Calculated properties

formula & case & method & remark & result \\
\hline
clean Ru(0001) & band of the C-H stretch of CH bonded to two C and Ru (the lower in wavenumber of 2 such; 2 modes per cell) at the reacting site after the step aniline → NHPh* + H* (aniline dissociates at a bond to H), slab model with a cell area of 1.0 nm² & r2SCAN+rVV10 & the product may have lower forms & mean length of the stretching bonds 1.093 Å; Cartesian force constant between the bond's two atoms (along the bond) 30.4 eV/Å² \\
MoH2⁻ + H dissociation channel of electron attachment to an isolated MoH3 molecule & - & B2GP-PLYP-D3(BJ)//ωB97X-D3(BJ) & not checked against measurements & thermochemical threshold energy at 0 K 1.44 eV \\
non-crystalline InGaZnO4 & O atom (bonded to 1 In and 2 Ga; 2.30 Å from the defect) at interstitial H (charge -1; as a hydroxyl; nearest metals Ga at 2.4 Å, Ga at 2.5 Å, Zn at 2.8 Å, Ga at 2.9 Å and Ga at 3.1 Å) & DFT (r2SCAN) & such values missed their lab check; a learned potential made the glass; metals trap two of the electrons, and in HSE06 such forms are almost never as stable as charge +1 & quadrupole coupling C_Q of ¹⁷O 4.43 MHz; field-gradient asymmetry η 0.19 \\
otherwise H-covered Si(110) & band of the scissor of NH2 bonded to Si (one mode per cell) at the reacting site after the step NH3(g) → NH2* + H* (at two bonded surface atoms (bare Si and bare Si)), 1.3 nm² cell & DFT-PBEsol & not checked against measurements; the product may have lower forms & infrared intensity (per cell, field normal to the surface) 4.3 km/mol \\